Q: What does ωB97X-D3(BJ) give for the gas-phase silylation reaction ScBr3 + Si2H6 → Sc(SiH3)Br2 + SiH3Br?
A: The entropy of activation at 298 K and 1 bar (singlet pathway, from separated reactants) is -162.0 J/(mol K) and the ZPE correction to the singlet barrier height measured from the isolated reactants is 4.2 kJ mol⁻¹.

Task: estimate the transition-state theory on r²SCAN+rVV10 result for the reaction Si-OH + HCl → Si-Cl + H2O of one molecule with one Si-OH bond in amorphous SiO2 containing one OH for every six silicon atoms (simulated as Si36O75H6) (attack at Si 4-fold coordinated by O, leaving O linked to 1 H and 1 Si with a 124° bond angle, one 1.62 Å bond chosen for low product energy) (remark: not checked against measurements; the glass is a bond-switching model; no tunnelling or back reaction).
Answer: log₁₀(k0/s⁻¹) at 900 °C, with the zero-point term absorbed into the prefactor k0 11.9

Task: estimate the ωB97M-V//ωB97X-D3(BJ) result for the gas-phase dissociation CH2=CHCN⁻ → CH2CCN + H⁻ (parent molecule: acrylonitrile) (remark: not checked against measurements; more diffuse functions might bind the anion more; the ion is at best metastable; a dipole-bound anion wouldn't show in this basis).
Answer: fragmentation energy at 0 K 3.70 eV

Task: estimate the HSE06 result for LuPd2Si2 [I4/mmm] (relaxed using the r2SCAN functional).
Answer: average Fermi velocity 8.15 ×10⁵ m/s